First-principles data

r2SCAN predicts that MnIr₃ (space group Pmmm) has a formation energy of -0.21 eV/atom. r2SCAN predicts that ScPd₂AuZn₂ (space group P3̄m1) has a formation energy of -0.61 eV/atom. r2SCAN gives Mn2FePt (space group I-4m2) a formation energy of -0.33 eV/atom. r2SCAN predicts that Mg5MnS6 (space group C2/m) has a formation energy of -1.57 eV/atom. r2SCAN predicts that CeMg2Cu9 (space group P63/mmc) has a formation energy of -0.14 eV/atom. r²SCAN+U gives CeCoF₆ (space group R3̄m) a formation energy of -3.33 eV/atom. r2SCAN gives ScZr₄Pt₅Sn₅ (space group R3m) a formation energy of -1.14 eV/atom. r2SCAN gives Cs₄CaCd₃F₁₂ (space group Im3̄m) a formation energy of -2.98 eV/atom. r²SCAN+rVV10 gives KPaBr₅ (space group C2/c) a formation energy of -1.74 eV/atom. r²SCAN+rVV10 predicts that TlAsH2Cl8 (space group P-1) has a formation energy of -0.75 eV/atom. r²SCAN+rVV10 gives C₃₂H₂₂As₂N₄O₂ (space group P1̄) a formation energy of 0.04 eV/atom. r2SCAN predicts that Mg₃Rh₁₃ (space group Amm2) has a formation energy of -0.14 eV/atom. r2SCAN gives Nb4NiBi2 (space group I4/mcm) a formation energy of -0.08 eV/atom. r²SCAN+U predicts that AgCuCd₂F₈ (space group P1̄) has a formation energy of -2.04 eV/atom. r2SCAN gives In₅Ga₂Sn₄ (space group C2/m) a formation energy of 0.09 eV/atom. r²SCAN+U gives Fr₅PuO₆ (space group C2/m) a formation energy of -1.95 eV/atom.